{"compound": "gaseous Co(C2Me2)(CO)2(NO)", "system": "name: (2-butyne)dicarbonyl(nitrosyl)cobalt", "method": "ωB97X-D3(BJ)", "shortest Co-C distance (center to ligand) [Å]": 1.829, "longest Co-C distance (center to ligand) [Å]": 2.191, "Co-N distance [Å]": 1.712, "C-Co-C angle [degrees]": 102, "smallest C-Co-C2Me2 angle [degrees]": 105, "largest C-Co-C2Me2 angle [degrees]": 106}
{"compound": "gaseous CoCp(thf)⁻", "system": "quartet, in loosely held pieces, anion of: (cyclopentadienyl)(tetrahydrofuran)cobalt", "method": "ωB97X-D3(BJ)", "remark": "the ion is at best metastable", "shortest Co-C distance [Å]": 2.362, "Co-O distance [Å]": 4.814}
{"compound": "gaseous CoCp(PF3)⁺", "system": "quartet, cation of: (cyclopentadienyl)(trifluorophosphine)cobalt", "method": "ωB97X-D3(BJ)", "remark": "a ground state's spin is unsure", "shortest Co-C distance (center to ligand) [Å]": 2.115, "longest Co-C distance (center to ligand) [Å]": 2.239, "Co-P distance [Å]": 2.308, "Cp-Co-P angle [degrees]": 137}
{"compound": "gaseous CoCp(CO)(thf)⁺", "system": "doublet, cation of: carbonyl(cyclopentadienyl)(tetrahydrofuran)cobalt", "method": "ωB97X-D3(BJ)", "shortest Co-C distance (center to ligand) [Å]": 1.840, "longest Co-C distance (center to ligand) [Å]": 2.134, "Co-O distance (center to ligand) [Å]": 1.926, "C-Co-Cp angle [degrees]": 124, "C-Co-O angle [degrees]": 99, "Cp-Co-O angle [degrees]": 137}